Computed values

1. AlCl₃ on the Al-terminated (110) surface of γ-TiAl bearing 6.6 I atoms per nm², cell cross-section 1.37 nm^2: rev-vdW-DF2 (remark: may include a further rebuilding of the surface; a rough estimate, and no saddle; the path's top lies elsewhere) energy cost of forcing the molecule through the layer, with respect to the gas 1.20 eV
2. TaBr5 adsorbed on Al-terminated Al3Ta(110) precovered with 3.6 CH3CH(CH2)CH3 per nm², 1.4 nm² cell: rev-vdW-DF2 (remark: a rough estimate, and no saddle; the path's top lies elsewhere) energy cost of forcing the molecule through the layer, with respect to the gas 1.04 eV
3. Al(CH3)2Cl adsorbed on Al-terminated RuAl(100) precovered with 6.5 CH3 per nm², 1.07 nm² cell: r2SCAN+rVV10//rev-vdW-DF2 (remark: a rough estimate, and no saddle) energy cost of forcing the molecule through the layer, with respect to the gas 0.29 eV
4. adsorbed H₂ on Ir(111) with preadsorbed Cl at 7.8 atoms/nm², cell cross-section 1.03 nm^2: r2SCAN+rVV10//rev-vdW-DF2 (remark: the search may have missed a lower arrangement of the layer; a rough estimate, and no saddle) energy cost of forcing the molecule through the layer, with respect to the gas 0.21 eV